1. a-InGaZnO (In:Ga:Zn = 10:1:1) with one O atom replaced by N, defect charge 0, three N–In bonds of 2.12, 2.16 and 2.19 Å: r²SCAN (remark: a learned potential made the glass) QTAIM charge of that N atom -1.10 e
2. single N-for-O substitution in amorphous-phase InGaZnO₄, charge 0, with N bonded to Ga at 1.96 Å, Zn at 2.07 Å, In at 2.20 Å, In at 2.37 Å: r²SCAN (remark: a learned potential made the glass) QTAIM charge of that N atom -1.21 e